| compound | system | method | remark | result |
|---|---|---|---|---|
| amorphous phase of HfO2 | reaction Hf-O + CH3OH → Hf-OCH3 + H-O of one molecule with one Hf-O bond, single typical site: bond length 2.2 Å, Hf under attack with 8 O neighbors, departing O with 3 Hf neighbors and angles to the bond of 103° and 144° | transition-state theory on r2SCAN+rVV10 | not checked against measurements; a learned potential made the glass; other bonds change too; the search is unsure in glasses with a metal; the attacked bond doesn't fully break; no tunnelling or back reaction | log10 per-bond rate (s⁻¹, equilibrated with 1 bar of gas, 400 °C) -29.9; log10 per-bond rate (s⁻¹, equilibrated with 1 bar of gas, 900 °C) -16.0 |
| amorphous phase of TiO2 | reaction Ti-O + H2O → Ti-OH + H-O of one molecule with one Ti-O bond, single typical site: bond length 2.02 Å, Ti under attack with 6 O neighbors, departing O with 3 Ti neighbors and angles to the bond of 101° and 138° | transition-state theory on r2SCAN+rVV10 | not checked against measurements; a learned potential made the glass; other bonds change too; may be several orders of magnitude too high; the search is unsure in glasses with a metal; rough, as the saddle's unstable mode wasn't resolved; the attacked bond doesn't fully break; a higher saddle may lie on the way; no tunnelling or back reaction | log10 per-bond rate (s⁻¹, equilibrated with 1 bar of gas, 25 °C) -20.0 |
| borophosphosilicate glass with three B and two P to 14 Si (modelled as Si28B6P4O75) | reaction P-O + NH3 → P-NH2 + H-O of one molecule with one P-O bond, at one 1.58 Å bond picked as typical, with the attacked P bonded to 4 O, and the leaving O to 1 B and 1 P at an angle of 140° to the bond | transition-state theory on r2SCAN+rVV10 | not checked against measurements; the glass is a bond-switching model; other bonds change too; rough, as the saddle's unstable mode wasn't resolved; no tunnelling or back reaction | log10 per-bond rate (s⁻¹, equilibrated with 1 bar of gas, 400 °C) -8.9; log10 per-bond rate (s⁻¹, equilibrated with 1 bar of gas, 900 °C) -3.3 |
| amorphous phase of Al2O3 | reaction Al-O + NH3 → Al-NH2 + H-O of one molecule with one Al-O bond, single representative site, r(Al–O) = 1.91 Å, 5 O on the attacked Al, 4 Al on the leaving O, angles to the bond 91°/92°/156° | transition-state theory on r2SCAN+rVV10 | not checked against measurements; a learned potential made the glass; other bonds change too; may be several orders of magnitude too high; the search is unsure in glasses with a metal; rough, as the saddle's unstable mode wasn't resolved; the attacked bond doesn't fully break; no tunnelling or back reaction | log10 per-bond rate (s⁻¹, equilibrated with 1 bar of gas, 25 °C) -36.8 |
| amorphous phase of CaMgSi2O6 | reaction Ca-O + H2O → Ca-OH + H-O of one molecule with one Ca-O bond, one representative bond of length 2.27 Å between the attacked Ca (bound to 6 O) and the departing O (bound to 1 Si and 2 Ca, at 117° and 135° to the bond) | transition-state theory on r2SCAN+rVV10 | not checked against measurements; a learned potential made the glass; other bonds change too; the search is unsure in glasses with a metal; the attacked bond doesn't fully break; no tunnelling or back reaction | log10 per-bond rate (s⁻¹, equilibrated with 1 bar of gas, 400 °C) -4.5; log10 per-bond rate (s⁻¹, equilibrated with 1 bar of gas, 900 °C) -0.2 |
| hydrogenated amorphous silicon, with 10% H (modelled as H12Si108) | reaction Si-Si + NH3 → Si-NH2 + H-Si of one molecule with one Si-Si bond, at one 2.33 Å bond picked as typical, with the attacked Si bonded to 4 Si, and the leaving Si to 4 Si at angles of 98°, 99° and 102° to the bond | transition-state theory on r2SCAN+rVV10 | not checked against measurements; a learned potential made the glass; other bonds change too; some cells of the glass have a lower form; may be several orders of magnitude too high; no tunnelling or back reaction | log10 per-bond rate (s⁻¹, equilibrated with 1 bar of gas, 25 °C) -74.2 |
| amorphous phase of Y2Si2O7 | reaction Si-O + H2O → Si-OH + H-O of one molecule with one Si-O bond, at one 1.7 Å bond selected for low product energy, attacked Si coordinated by 4 O, leaving O by 2 Si and 1 Y, its other bonds at 128° and 139° to the breaking bond | transition-state theory on r2SCAN+rVV10 | not checked against measurements; a learned potential made the glass; other bonds change too; the search is unsure in glasses with a metal; the highest of 3 saddles; the H passes by way of another atom; rough, as the saddle's unstable mode wasn't resolved; no tunnelling or back reaction | log10 per-bond rate (s⁻¹, equilibrated with 1 bar of gas, 400 °C) -5.3; log10 per-bond rate (s⁻¹, equilibrated with 1 bar of gas, 900 °C) -1.3 |
| OSG network (SiCOH) of composition Si30C10O55H30 with a third as many CH3 groups as silicon atoms | reaction Si-O + NH3 → Si-NH2 + H-O of one molecule with one Si-O bond, for one 1.62 Å Si–O bond chosen for its low-energy transition state, attacked Si coordinated by 4 O, leaving O by 2 Si, Si–O–Si angle 122° | transition-state theory on r2SCAN+rVV10 | not checked against measurements; the glass is a bond-switching model; may be several orders of magnitude too high; no tunnelling or back reaction | log10 per-bond rate (s⁻¹, equilibrated with 1 bar of gas, 25 °C) -7.4 |
| amorphous phase of HfSiO4 | reaction Hf-O + NH3 → Hf-NH2 + H-O of one molecule with one Hf-O bond, one site selected for a low-lying transition state and product, d(Hf–O) = 1.97 Å, ∠Hf–O–Hf = 107°, attacked Hf with 6 O neighbors, leaving O with 2 Hf | transition-state theory on r2SCAN+rVV10 | not checked against measurements; a learned potential made the glass; other bonds change too; the search is unsure in glasses with a metal; the attacked bond doesn't fully break; no tunnelling or back reaction | log10 per-bond rate (s⁻¹, equilibrated with 1 bar of gas, 400 °C) 0.3; log10 per-bond rate (s⁻¹, equilibrated with 1 bar of gas, 900 °C) 4.8 |
| H-free amorphous silicon oxycarbide with 9 at.% C (Si42C10O64 model) | reaction Si-C + H2O → Si-OH + H-C of one molecule with one Si-C bond, at one 1.98 Å bond picked for a low product, with the attacked Si bonded to 3 O and 1 C, and the leaving C to 4 Si at angles of 108°, 108° and 120° to the bond | transition-state theory on r2SCAN+rVV10 | not checked against measurements; the glass is a bond-switching model; other bonds change too; may be several orders of magnitude too high; the highest of 3 saddles; rough, as the saddle's unstable mode wasn't resolved; a higher saddle may lie on the way; no tunnelling or back reaction | log10 per-bond rate (s⁻¹, equilibrated with 1 bar of gas, 25 °C) -9.2 |
| amorphous phase of Hf2Si2O5N2 | reaction Si-O + HF → Si-F + H-O of one molecule with one Si-O bond, at one 1.59 Å bond picked as typical, with the attacked Si bonded to 2 O and 2 N, and the leaving O to 1 Si and 1 Hf at an angle of 171° to the bond | transition-state theory on r2SCAN+rVV10 | not checked against measurements; a learned potential made the glass; other bonds change too; may be several orders of magnitude too high; the search is unsure in glasses with a metal; rough, as the saddle's unstable mode wasn't resolved; the attacked bond doesn't fully break; no tunnelling or back reaction | log10 per-bond rate (s⁻¹, equilibrated with 1 bar of gas, 25 °C) -11.8 |
| a-SiN:H ([H] = 20 at.%, cell composition Si44N62H26) | reaction Si-N + CH3OH → Si-OCH3 + H-N of one molecule with one Si-N bond, at one 1.79 Å bond picked for a low transition state, with the attacked Si bonded to 1 H and 3 N, and the leaving N to 1 H and 2 Si at angles of 119° and 126° to the bond | transition-state theory on r2SCAN+rVV10 | not checked against measurements; the glass is a bond-switching model; includes a lasting rearrangement of the glass; no tunnelling or back reaction | log10 per-bond rate (s⁻¹, equilibrated with 1 bar of gas, 400 °C) 2.7; log10 per-bond rate (s⁻¹, equilibrated with 1 bar of gas, 900 °C) 3.2 |
| amorphous phase of LaAlO3 | reaction La-O + H2O → La-OH + H-O of one molecule with one La-O bond, for cleavage of one typical La–O bond of length 2.5 Å, La center bound to 8 O, departing O bound to 1 Al and 3 La, angles at O of 92°, 98° and 104° to the bond | transition-state theory on r2SCAN+rVV10 | not checked against measurements; a learned potential made the glass; other bonds change too; may be several orders of magnitude too high; the search is unsure in glasses with a metal; rough, as the saddle's unstable mode wasn't resolved; the attacked bond doesn't fully break; a higher saddle may lie on the way; no tunnelling or back reaction | log10 per-bond rate (s⁻¹, equilibrated with 1 bar of gas, 25 °C) -2.3 |
| amorphous SiCN:H dielectric whose H atomic fraction is 39% (represented by Si36N22C28H54) | reaction Si-N + HBr → Si-Br + H-N of one molecule with one Si-N bond, cleavage of one typical 1.77 Å bond between the attacked Si (bonded to 3 N, 1 C) and N (bonded to 3 Si, at 118° and 122° to the cleaved bond) | transition-state theory on r2SCAN+rVV10 | not checked against measurements; the glass is a bond-switching model; the highest of 2 saddles; rough, as the saddle's unstable mode wasn't resolved; no tunnelling or back reaction | log10 per-bond rate (s⁻¹, equilibrated with 1 bar of gas, 400 °C) 3.1; log10 per-bond rate (s⁻¹, equilibrated with 1 bar of gas, 900 °C) 4.0 |
| amorphous phase of Si3N4 | reaction Si-N + NH3 → Si-NH2 + H-N of one molecule with one Si-N bond, single typical site: bond length 1.74 Å, Si under attack with 4 N neighbors, departing N with 3 Si neighbors and angles to the bond of 109° and 130° | transition-state theory on r2SCAN+rVV10 | not checked against measurements; a learned potential made the glass; other bonds change too; may be several orders of magnitude too high; the attacked bond doesn't fully break; a higher saddle may lie on the way; no tunnelling or back reaction | log10 per-bond rate (s⁻¹, equilibrated with 1 bar of gas, 25 °C) -41.6 |
| amorphous phase of Na2Si2O5 | reaction Si-O + H2O → Si-OH + H-O of one molecule with one Si-O bond, one scissile bond (1.57 Å, chosen for a low TS), attacked Si center bound to 4 O, leaving-group O to 1 Si and 3 Na at 119°, 119° and 120° to the scissile bond | transition-state theory on r2SCAN+rVV10 | not checked against measurements; a learned potential made the glass; other bonds change too; may be several orders of magnitude too high; the search is unsure in glasses with a metal; the attacked bond doesn't fully break; no tunnelling or back reaction | log10 per-bond rate (s⁻¹, equilibrated with 1 bar of gas, 25 °C) -6.5 |
| phosphosilicate glass with one P to eight Si (modelled as Si32P4O74) | reaction P=O + NH3 → P(NH2)-OH of one molecule with one P=O bond, at one 1.45 Å bond picked for a low transition state, with the attacked P bonded to 4 O, and the double bond's O to 1 P | transition-state theory on r2SCAN+rVV10 | not checked against measurements; the glass is a bond-switching model; other bonds change too; no tunnelling or back reaction | log10 per-bond rate (s⁻¹, equilibrated with 1 bar of gas, 400 °C) -3.4; log10 per-bond rate (s⁻¹, equilibrated with 1 bar of gas, 900 °C) 0.3 |
| amorphous MgAl2O4 | reaction Al-O + H2O → Al-OH + H-O of one molecule with one Al-O bond, at one 1.83 Å bond picked for a low transition state, with the attacked Al bonded to 4 O, and the leaving O to 3 Al at angles of 112° and 131° to the bond | transition-state theory on r2SCAN+rVV10 | not checked against measurements; a learned potential made the glass; other bonds change too; may be several orders of magnitude too high; the search is unsure in glasses with a metal; includes a lasting rearrangement of the glass; no tunnelling or back reaction | log10 per-bond rate (s⁻¹, equilibrated with 1 bar of gas, 25 °C) 6.0 |
| hydrogenated amorphous silicon carbide (SiC:H) with 42% H (modelled as Si40C44H60) | reaction Si-H + NH3 → Si-NH2 + H2 of one molecule with one Si-H bond, at one 1.5 Å bond picked for a low product, with the attacked Si bonded to 1 H and 3 C, and the leaving H to 1 Si | transition-state theory on r2SCAN+rVV10 | not checked against measurements; the glass is a bond-switching model; other bonds change too; may be several orders of magnitude too high; no tunnelling or back reaction | log10 per-bond rate (s⁻¹, equilibrated with 1 bar of gas, 25 °C) -23.6 |